| Compound | Space group | Case | Theory | Remark | Result |
|---|---|---|---|---|---|
| wurtzite-structure ZnO with 41.7% of its cation sites occupied by Cd | - | stress-free, one quasi-random Zn28Cd20O48 cell, single domain | HSE06 | not checked against measurements | elastic tensor component C11 174 GPa; elastic tensor component C12 108 GPa; elastic tensor component C13 97 GPa; elastic tensor component C33 169 GPa; elastic tensor component C44 32 GPa |
| the reaction CH3N(CH3)CHC(CH3)(O)O* → CH3N(CH)CH3* + CH3C(O)O* on Cu(111) | - | - | rev-vdW-DF2 | - | breaking C–C bond length in the transition state 1.86 angstrom; modulus of the imaginary harmonic frequency of the transition structure on a rigid slab 374 1/cm; Bader charge on the adsorbate in the transition state (net) -0.76 e; zero-point vibrational energy correction to the forward reaction barrier -0.06 eV |
| HfO2 (polar orthorhombic Pca2₁) doped with Al on 6.25% of the cation sublattice and charge-balanced by vacancies on 1.56% of O sites | - | stress-free, one quasi-random Hf30Al2O63 cell, single domain, axis 1 the long one and 3 along the polarization as counted from fluorite | r²SCAN+rVV10 | not checked against measurements | elastic tensor component C11 337 GPa; elastic tensor component C22 400 GPa; elastic tensor component C33 407 GPa; elastic tensor component C23 133 GPa; elastic tensor component C13 97 GPa; elastic tensor component C12 131 GPa |
| amorphous hydrogenated silicon carbide (a-SiC:H) containing 42 at.% hydrogen (Si40C44H60 model) | - | one CH4 molecule, at one cell's bottleneck, centred 1.55 Å from the nearest atom of the undisturbed glass, closest contact H to H 1.59 Å | rev-vdW-DF2 on r²SCAN+rVV10 geometries | not checked against measurements; the glass is a bond-switching model | percolation barrier for permeation through the glass, measured from the free gas 1.73 eV; migration barrier from the lowest-energy site to the highest saddle point on the most favorable path through the glass 1.58 eV |
| cleavage of CH3CH* into CH3* and CH* on γ-TiAl(110) terminated by Al | - | - | rev-vdW-DF2 | - | breaking C–C bond length in the transition state 2.14 angstrom; modulus of the imaginary harmonic frequency of the transition structure on a rigid slab 574 1/cm; Bader charge on the adsorbate in the transition state (net) -1.95 e; zero-point vibrational energy correction to the forward reaction barrier -0.10 eV |
| nitrogen-on-oxygen substitutional defect in amorphous indium-gallium-zinc oxide (In:Ga:Zn molar ratio of 3:2:1) | - | charge 0, with N bonded to Ga at 2.05 Å, In at 2.16 Å, In at 2.16 Å, In at 2.42 Å | r2SCAN | a learned potential made the glass | q_Bader of that N -1.20 e |
| TiF3* → TiF2* + F* on the Si-terminated C54-TiSi2(111) surface | - | - | harmonic transition-state theory on r²SCAN+rVV10//rev-vdW-DF2 | the same calculation in rev-vdW-DF2 missed its lab check on barriers; the saddle has no imaginary mode on a rigid slab | decadic logarithm of the forward rate coefficient in s⁻¹ at 200 °C 6.0; decadic logarithm of the forward rate coefficient in s⁻¹ at 300 °C 7.1; decadic logarithm of the forward rate coefficient in s⁻¹ at 400 °C 7.9; base-10 logarithm of the per-site reverse rate constant in s⁻¹ at 300 °C and unit coverages 10.0 |
| hexafluoroacetylacetone (enol) adsorbed on hydroxylated hexagonal La2O3(0001), with 10.0 OH per nm² | - | coverage 0.83 per nm², intact | r²SCAN+rVV10 | not checked against measurements; one of several forms of this termination; the surface is metastable, as it has a lower form; a bond of the surface opens | energy of adsorption, negative when adsorption is favorable -2.03 eV |
| NH2/NH-terminated amorphous Si3N4 (4.3 NH2/nm², 4.3 NH/nm²) | - | reaction Mo(cht)(CO)3 → Mo(cht)(CO)2* + CO (Mo(cht)(CO)3 = tricarbonyl(cycloheptatriene)molybdenum) at a full inhibitor layer of acetic acid (bound by AcOH + NH2* → C2H3O2* + NH3; 4.3 per nm²), less one molecule per cell,, 1.16 nm² cell, gas at 10 Pa | transition-state theory on HSE06-D3(BJ)//r²SCAN+rVV10 | not checked against measurements; its edge-sharing tetrahedra may be unusually reactive; one patch of a glass that a learned potential made; the slab has a lower form; with estimated vibrations | lg(r_net / s⁻¹) per site, competing pathways excluded, T = 150 °C -12.5; lg(r_net / s⁻¹) per site, competing pathways excluded, T = 250 °C -10.4; lg(r_net / s⁻¹) per site, competing pathways excluded, T = 350 °C -8.9 |
| bare platinum(111) | - | reaction MoO2Cl2 → MoO2Cl* + Cl* at a full inhibitor layer of 3-hexyne (bound by hexyne → C6H9* + ½ H2; 3.0 per nm²), 1.67 nm² cell, gas at 10 Pa | transition-state theory on optB88-vdW//r²SCAN+rVV10 | not checked against measurements; an unconfirmed saddle; the product can fall back, so it assumes a further step that takes 1 s; with estimated vibrations | lg(r_net / s⁻¹) per site, competing pathways excluded, T = 250 °C -25.1; lg(r_net / s⁻¹) per site, competing pathways excluded, T = 400 °C -22.4; lg(r_net / s⁻¹) per site, competing pathways excluded, T = 550 °C -20.7 |
| W native oxide, modeled as a-WO3 with 4.1 OH/nm² | - | tetrakis(dimethylamido)hafnium adsorbed on a full inhibitor layer of acetic acid (bound by AcOH + OH* → C2H3O2* + H2O; 3.4 per nm²), less one molecule per cell,, 1.46 nm² cell, gas at 10 Pa | transition-state theory on rev-vdW-DF2//r²SCAN+rVV10 | not checked against measurements; one patch of a glass that a learned potential made; with estimated vibrations | log10 of the equilibrium fractional coverage of the molecular (non-dissociated) precursor state at 250 °C, ignoring its reactions -7.0 |
| gas-phase dissociative ionization e⁻ + InMeBr → InBr⁺ + CH3 + 2 e⁻ | - | - | B2GP-PLYP-D3(BJ)//ωB97X-D3(BJ) | not checked against measurements | thermochemical onset at 0 K 9.74 eV |
| Ga2O3 in the amorphous phase | - | O atom (bonded to 3 Ga at 1.82 to 1.86 Å), defect-free, quenched sample 3 | LAK on r²SCAN geometries | such values missed their lab check; a learned potential made the glass | ¹⁷O C_Q 4.47 MHz |
| a-InGaZnO (In:Ga:Zn = 2:2:1) | - | hydroxyl's H at interstitial H (charge -1; with two electrons trapped on metals) | r2SCAN | such values missed their lab check, which had only other elements; a learned potential made the glass; some sites may ionize in a larger cell; some sites aren't minima in HSE06; some sites include a lasting rearrangement of the glass; most sites are probably less stable than at charge +1 | average absolute value of C_Q(²H) across the 5 O–H sites whose O has 2 In and 1 Zn bonded neighbors 0.233 MHz; size of the quadrupole coupling C_Q of ²H (mean over the 6 sites where its O is bonded to 3 In) 0.218 MHz; average absolute value of C_Q(²H) across the 4 O–H sites whose O has 1 In and 1 Ga bonded neighbors 0.248 MHz; size of the quadrupole coupling C_Q of ²H (mean over the 4 sites where its O is bonded to 1 In, 1 Ga and 1 Zn) 0.254 MHz |
| OH adlayer on Si-terminated Mo5Si3(110) | - | 1.01 nm² cell | RPBE//rev-vdW-DF2 | not checked against measurements; at best metastable in rev-vdW-DF2 | adlayer formation energy per adsorbate at 15.9/nm², with gaseous H2O and H2 as reference states -0.18 eV |
| a-InGaZnO (In:Ga:Zn = 1:1:2) | - | O atom (neighbours Ga at 1.91 Å (which has 4 O), Zn at 1.93 Å (3 O), Zn at 2.17 Å (4 O), In at 2.58 Å (6 O); 2.42 Å from the defect) at interstitial H (charge 0; as H on metal; nearest metals Zn at 1.8 Å, Zn at 1.8 Å, Ga at 2.5 Å, Zn at 2.9 Å and Zn at 3.0 Å) | r2SCAN | a learned potential made the glass; the structure isn't a minimum in HSE06; this form is never the stable one in HSE06 | ¹⁷O isotropic hyperfine coupling constant -33.9 MHz; ¹⁷O hyperfine tensor eigenvalue closest to zero -15.4 MHz; oxygen-17 principal hyperfine parameter A of intermediate magnitude -15.6 MHz; largest-magnitude principal value of the ¹⁷O hyperfine tensor -70.8 MHz |
| a-InGaZnO (In:Ga:Zn = 2:1:2) | - | O atom (bonded to 3 In and 1 Zn; 3.47 Å from the defect) at an O vacancy holding one H (charge -1; as H on metal; the missing O was bonded to 1 In, 1 Ga and 2 Zn; nearest metals Ga at 1.5 Å, In at 1.9 Å, Zn at 2.2 Å, In at 3.0 Å and In at 3.6 Å) | LAK on r²SCAN geometries | such values missed their lab check; a learned potential made the glass; metals trap two of the electrons, and in HSE06 such forms are almost never as stable as charge +1 | ¹⁷O C_Q -1.91 MHz |
| isolated system of one neutral vanadium atom and one neutral iridium atom | - | lowest electronic state found, classical scattering by the repulsive part of the potential, by centre-of-mass energy | scalar-relativistic PBE0 | not checked against measurements | MTCS at 100 eV 3.96 Å²; MTCS at 300 eV 2.64 Å²; MTCS at 1000 eV 1.54 Å²; MTCS at 3000 eV 0.838 Å² |
| reactant-side complex (gas-phase ligand exchange, SiHCl3 + Al(C2H5)3 → SiHCl2CH2CH3 + Al(C2H5)2Cl) | - | singlet | ωB97X-D3(BJ) | - | interatomic distance R(Si-Cl) for the bond cleaved during the reaction 2.06 angstrom; Mayer bond order of the reaction's scissile Si–Cl bond 1.08; interatomic distance R(Al-C) for the bond cleaved during the reaction 1.97 angstrom; Mayer bond order of the reaction's scissile Al–C bond 1.05; separation of the silicon and carbon atoms between which the reaction forms a bond 3.65 angstrom; Mayer bond index of the Si-C bond that the reaction creates 0.00 |
| electron-induced dipolar dissociation (DD) of an isolated NiS molecule into Ni⁺ and S⁻ | - | - | PBE0-D3(BJ)//ωB97X-D3(BJ) | not checked against measurements | thermochemical onset at 0 K 9.11 eV |
| Ni(110) surface carrying 17.7 adsorbed hydrogen atoms per nm², with no termination before adsorption | - | 0.68 nm² cell | r²SCAN+rVV10 | from a provisional projection; its electronic state is in doubt | mean ICOHP per H–Ni bond, added H with 3 Ni neighbours -1.58 eV; mean ICOBI per H–Ni bond, added H with 3 Ni neighbors 0.22 |
| one Cu atom on defect-free freestanding single-layer GaSe | - | where it lands | r²SCAN+rVV10 | - | Cu Bader charge 0.28 e; μ_Cu (Hirshfeld) 0.26 μ_B; total magnetic moment 1 μ_B; shortest Cu–Se interatomic distance 2.47 angstrom |
| V_O defect in amorphous In-Zn oxide, In/Zn = 1/2 | - | - | DD-PBE0 | a learned potential made the glass; not checked against measurements; only 12 of 28 sites gave a value; in r2SCAN it would probably ionise first at most sites; a larger cell would probably lower r2SCAN's barrier at most sites | site-to-site standard deviation of the minimum single-hop vacancy migration barrier, q = 0 0.75 eV |
| bare NiSi(010), in the setting Pnma, whose b is the shortest axis | - | surface Ni atom (bonded to 4 Si, and to Cl of the adsorbate; 0.1 Å above the adsorbate-free surface's top heavy atom) beside reacted SiCl4 (split into Cl3Si (on Ni and Si) and Cl (on Si)), coverage 0.89 per nm² | PBEsol ΔSCF on r²SCAN+rVV10 geometries | its lab check passed, but had no case like this; the thin slab distorts; the surface is metastable, as it has a lower form; its calibration, in a metal, may not carry over; other products may be lower | EB(Ni 2p3/2) (EF = 0, calibrated to one experimental line) 852.81 eV |
| one Au atom on free-standing monolayer h-BN with a single B vacancy, at 4% biaxial tension | - | where it lands | r²SCAN+rVV10 | this method missed its lab check | atom-to-midplane distance of the sheet 1.04 angstrom |
| an O vacancy with added 2 H near the interface of amorphous HfO2 on amorphous In2O3 | - | 6.5 Å into the amorphous In2O3 from interface 1 | TASK | one site in one model; one charge is only metastable; the glass itself may hold the carrier; the passivant doesn't stay bonded at the defect; a nearby site is lower; a lower state of another sort isn't counted; includes a wider rearrangement of the stack; an unsure charge correction; the same calculation in HSE06 missed its lab check | thermodynamic charge-state transition energy (+4/+2) measured from the valence band top of amorphous In2O3 2.58 eV |
| bare iridium(111) | - | MoO2Cl2 adsorbed, 1.02 nm² cell, gas at 10 Pa | transition-state theory on optB88-vdW//r²SCAN+rVV10 | not checked against measurements; the adsorbed molecule has a nearly broken bond | log10 of the equilibrium fractional coverage of the molecular (non-dissociated) precursor state at 250 °C, ignoring its reactions 0.0 |
| heavily tellurium-doped GaN (P63mc, 6.25% of the nitrogen replaced, 2.7×10²¹ dopant atoms/cm³) | - | periodic array of neutral dopants, at the undoped r2SCAN lattice, no spin-orbit coupling | HSE06 on r²SCAN geometries | not checked against measurements | calculated Eg (undoped host) 3.199 eV |
| GaN | P63mc | Bi on N's site at the prismatic stacking fault on (11-20), with a shift of 1/2[1-101], charge 0 | HSE06 on r²SCAN geometries | not checked against measurements | segregation energy at the site closest to the fault plane (negative = bound) -1.276 eV |
| PtTaTe5 | Cmcm, no. 63 | r2SCAN structure, axes a < b < c | r2SCAN | without dispersion, so weakly bound layers or chains may lie too far apart | ballistic-limit conductance per cross-sectional area, current crossing the (111) plane 0.244 ×10¹⁵ S/m² |
| gas-phase reaction Ge(iBu)Cl3 → GeHCl3 + Me2C=CH2 | - | - | PBE0-D3(BJ) | - | absolute value of the TS imaginary frequency 616 1/cm; d(C-H) of the breaking bond in the transition state 1.899 angstrom; d(Ge-C) of the breaking bond in the transition state 2.043 angstrom; RTS(Ge-H) for bond formation 1.639 angstrom |
| interstitial H near the interface of SiO2 on Si0.75Ge0.25(001) strained to Si | - | 1.0 Å into the Si0.75Ge0.25 from interface 2, bonded to 1 O at charge +1, bonded to 1 Si at charge -1, Fermi level at the VBM of Si0.75Ge0.25, against H2 molecules | HSE06 | one site in one model; its depth differs with its charge; not checked against measurements | formation energy, charge state +1 0.69 eV; formation energy, charge state -1 2.02 eV |